Computed values

r2SCAN+SOC predicts that Sn2AsTe (space group P-3m1, trigonal) has a density of states within about 0.4 eV of the Fermi energy of 0.440 states/eV per atom. r2SCAN gives Ti2MoCo6Ni3 (space group R3m, rhombohedral) a density of states within about 0.4 eV of the Fermi energy of 0.853 states/eV per atom.